Computed values

GGA-PBEsol run on Nb3Cd (Pm-3n) finished: bulk modulus = 168 GPa